Computed values

crystal & symmetry & system & functional & remark & result \\
\hline
TiSn$_{2}$S$_{3}$Se$_{3}$ & P3m1, no. 156 & Ga$_\text{Sn}$ center (site 2 of 2), sublattice concentration 1/8 & PBE+D3(BJ) & - & lattice constant a 3.628 Å; lattice constant c 17.71 Å; mean distance from the doped site to its 6 nearest neighbours 2.555 Å; change in volume per atom -1.379 % \\
In$_{2}$PSb & R3m, no. 160 & S$_\text{P}$ center, sublattice concentration 1/7 & PBEsol & - & density of states within about 0.4 eV of the Fermi level 0.127 states/eV per atom \\
Sr$_{2}$PbMgNb$_{2}$O$_{9}$ & P$\bar{3}$m1, no. 164 & - & HSEsol & - & calculated band gap 4.26 eV \\
TiNbB$_{4}$ & Immm, no. 71 & - & r2SCAN & doubtful: it includes the strain energy of another functional's geometry & formation energy -0.95 eV per atom \\